Calculated properties

| compound | symmetry | system | theory | result |
|---|---|---|---|---|
| Sr2HfTiO6 | Amm2 | +3% biaxial strain in the (001) plane, other dimensions held | PBEsol | average electron effective mass 1.60 m_e |
| SnSi₂CGe₂ | P3m1, #156 | (0001) in-plane biaxial strain of -1% | PBEsol | volume per atom 19.0 Å³/atom |